Calculated properties

We ran r²SCAN on Ge3Ti2Zr3 [P63/mcm] and found that its density is 6.72 g/cm³, its energy above competing phases is -10 meV/atom, its cohesive energy is 5.63 eV/atom and its states at Fermi level is 0.46 per eV per atom.

We ran optB86b-vdW on Al15As17S48 [Cm] (non-spin-polarized) and found that its density is 3.10 g/cm³.

We ran r²SCAN on Fe6CoGe [R-3m] and found that its density is 8.21 g/cm³, its energy above competing phases is 20 meV/atom, its cohesive energy is 4.65 eV/atom and its states at Fermi level is 0.55 per eV per atom.

We ran r2SCAN+rVV10 on CsHgPrSe3 [Cmcm] and found that its density is 6.06 g/cm³ and its energy above competing phases is -14 meV/atom. Experiment gives it a density of 6.153 g/cm³ (orthorhombic, 153 K, calculated from X-ray cell).

When F6Rb2W [P-3m1] is calculated with r2SCAN+U, the density is 5.17 g/cm³ and the energy above competing phases is -34 meV/atom.

We ran r²SCAN on Tb2CoAl4Ge2 [I4/mmm] and found that its density is 6.34 g/cm³, its energy above competing phases is -57 meV/atom and its states at Fermi level is 0.20 per eV per atom.

When GaLaTe2 [Cmcm] is calculated with r2SCAN+rVV10, the density is 5.87 g/cm³, the energy above competing phases is 50 meV/atom, the cohesive energy is 4.30 eV/atom and the states at Fermi level is 0.08 per eV per atom.

When KZnP [P63/mmc] is calculated with r²SCAN, the density is 3.10 g/cm³, the energy above competing phases is -105 meV/atom and the cohesive energy is 2.50 eV/atom.

When CrB-type calcium monosilicide [Cmcm] is calculated with r²SCAN, the density is 2.39 g/cm³, the energy above competing phases is -62 meV/atom, the cohesive energy is 3.98 eV/atom and the states at Fermi level is 0.37 per eV per atom. Measurements on it find a density of 2.39 g/cm³.

We ran r2SCAN+rVV10 on BaHo2Te4 [Pnma] and found that its density is 6.63 g/cm³ and its energy above competing phases is -42 meV/atom.

We ran r²SCAN on BiNO5Sr [Cmcm] and found that its density is 5.30 g/cm³, its energy above competing phases is 13 meV/atom and its cohesive energy is 4.37 eV/atom.

When Se4TeZn5 [I-4m2] is calculated with r2SCAN+rVV10, the density is 5.44 g/cm³, the energy above competing phases is 14 meV/atom and the cohesive energy is 2.93 eV/atom.